Computed values

When tin replacing indium in In2 Mo1 O6 in P4₂/mnm is calculated with r²SCAN with HSE06 band edges (remark: further charges may be stable; Its formation energy is below zero at every Fermi level, so either the crystal takes up this defect in bulk, or a competing phase that would limit it isn't listed), the E(+1/0) - E_VBM is 1.98 eV and the E_CBM - E(+1/0) is 0.33 eV.

We ran HSE on the (001) surface plane of Ag2 Ga1 In1 Te4 in I4̄ (terminated by half a plane of Te, with AgIn beneath, from the bulk band edges) and found that its VBM depth below vacuum is 4.9 eV.

We ran HSE on Zr on Hf's site next to Zr on Hf's site in monoclinic HfO2 in P21/c (remark: shallow levels aren't counted) and found that its highest stable charge state q_max is 0 e and its most negative thermodynamically stable charge state is -1 e.

We ran DD-RSH-CAM on a hydrogen interstitial in molybdenum sulfide selenide in P3̄m1 and found that its E(+1/0) - E_VBM is 1.03 eV and its E_CBM - E(+1/0) is 0.21 eV.